Computed values

At the r2SCAN level, a (001)-oriented surface of monoclinic MgCaGe2O6 (C2/c) (outermost layer O, subsurface O, O and Ge) shows a theoretical gap at face of 3.69 eV.
At the r2SCAN level, a (11-21)-oriented surface of hexagonal Ni6Si2B (P-62m) (outermost layer 2 Si, subsurface 2 Ni and, on the other side, outermost layer NiB, subsurface 3 Ni) shows a mean surface energy of 2.09 J/m² and a mean tensile surface stress averaged over directions of 2.8 N/m.
At the r2SCAN level, a (100)-oriented surface of tetragonal La14MgIn intermetallic (P4/mmm) (outermost layer La2.5Mg0.5 (out of La3Mg), subsurface 4 La) shows a work function of 2.85 eV.
According to HSE06, a (110)-oriented surface of tetragonal In2S3 (outermost layer half a layer of In, subsurface In3S6, from the bulk band edges) has an ionization potential of 6.84 eV.
According to r2SCAN, a (001)-oriented surface of orthorhombic strontium copper sulfide SrCu2S2 (Pnma) (outermost layer SrS, subsurface Cu) has an empty surface states below conduction bottom of 0.18 eV and a tensile surface stress averaged over directions of -0.6 N/m.
At the r2SCAN with HSE06 band edges level, N on O's site in BaGeTeO6 (P-6c2) shows an emission width at 300 K (hole capture at charge -1) of 0.68 eV.
At the r2SCAN with HSE06 band edges level, Se_Zn in cubic ordered Cd0.125Zn0.875Se (F-43m) (Wyckoff position 24g (0.0, 0.25, 0.25), chemical potential limit giving the lowest defect formation energy) (remark: further charges may be stable) shows a formation energy with Fermi level in mid gap of 1.59 eV.
According to HSE06, monoclinic MnPS3 (C2/m) has a theoretical layer band gap of 3.12 eV.
According to r2SCAN, a (111)-oriented surface of cubic inverse Heusler GaRhMn2 (outermost layer Mn, subsurface Ga and, on the other side, outermost layer Mn, subsurface Rh) has a mean surface energy of 1.62 J/m² and a mean tensile surface stress averaged over directions of 1.7 N/m.
At the r2SCAN with HSE06 band edges level, As_Sb in cubic ordered GaSb0.125As0.875 (F-43m) (in the growth regime where the defect forms most readily) (remark: Its formation energy is below zero at every Fermi level, so either the crystal takes up this defect in bulk, or a competing phase that would limit it isn't listed) shows a formation energy with Fermi level in mid gap of -0.36 eV.
According to r2SCAN, a (001)-oriented surface of tetragonal barium nickel sulfide BaNiS2 (P4/nmm) (outermost layer S, subsurface Ba) has a work function of 3.98 eV.
At the r2SCAN+rVV10 level, a dilute Si solute in HfTe3 (P21/m) (remark: it replaces Hf; with a chemical potential of -2.89 eV for the replaced atom) shows a heat of solution from its element of 1.20 eV.
At the r2SCAN level, a (010)-oriented surface of orthorhombic Hf2TiIr2In3 intermetallic (Amm2) (outermost layer half a layer of TiIn, subsurface In) shows a tensile surface stress averaged over directions of 1.4 N/m.
According to r2SCAN, a (101)-oriented surface of orthorhombic SrHg2 intermetallic (Imma) (outermost layer 2 Hg, subsurface Sr) has a surface energy of 0.76 J/m².
At the r2SCAN level, a (10-1)-oriented surface of monoclinic PtAuS2O8 (C2/m) (outermost layer O, subsurface 3 O) shows a moment within spheres of topmost atoms (Pt) of 0.45 μB.
According to r2SCAN, Sn hopping between interstitial positions in corundum Al2O3 (q = +4) (remark: 1 of the search's elastic bands or relaxations gave no result, which could hide a lower path; In r2SCAN a form with the displaced host atom further from the guest, or the host further rearranged, lies up to 0.4 eV below the lowest compact form; this method missed its lab check) has a migration barrier (in all three dimensions) of 3.87 eV.